1. Al4GaN3As2 in P1: HSE06 hybrid DFT theoretical bandgap energy 1.87 eV
2. ZnVO$_{3}$ in Cmcm, orthorhombic, (010) surface plane, 15.2 Å slab: HSE06 hybrid DFT theoretical bandgap energy 3.25 eV
3. MgPSe3 in R-3, sheet, 1 layer: optB86b-vdW theoretical bandgap energy 2.15 eV
4. CsTl$_{2}$NbTe$_{4}$ in I$\bar{4}$2m, tetragonal: DFT-LDA theoretical bandgap energy 1.62 eV
5. Mg$_{2}$Cu$_{3}$P in P6$_{3}$/mmc, hexagonal, (10$\bar{1}$0) surface plane, 8.6 Å slab: HSE06 hybrid DFT theoretical bandgap energy 0.00 eV
6. TiNb in P4/mmm, tetragonal, (110) surface plane, 7.2 Å slab: SOGGA theoretical bandgap energy 0.00 eV
7. Cd$_{4}$ZnS$_{4}$Te in R3m, rhombohedral, (11$\bar{2}$0) surface plane, 8.3 Å slab: HISS+SOC theoretical bandgap energy 2.48 eV
8. Ta$_{6}$WC$_{7}$ in C2/m, monoclinic, (100) surface plane, 9.8 Å slab: HSE06 hybrid DFT theoretical bandgap energy 0.00 eV
9. Ca$_{2}$AlGa$_{3}$B$_{4}$O$_{14}$ in R3, rhombohedral: GGA-PBEsol theoretical bandgap energy 4.13 eV
10. Ti$_{2}$TaCu$_{6}$ in P6/mmm, hexagonal, (10$\bar{1}$0) surface plane, 12.6 Å slab: GGA-PBEsol theoretical bandgap energy 0.00 eV
11. CoAgCu in C2/m, (110) surface, 10.1 Å film: HSE06 hybrid DFT theoretical bandgap energy 0.00 eV
12. Zr$_{3}$S$_{5}$Te in P31m, trigonal: r2SCAN+D3(BJ) theoretical bandgap energy 0.92 eV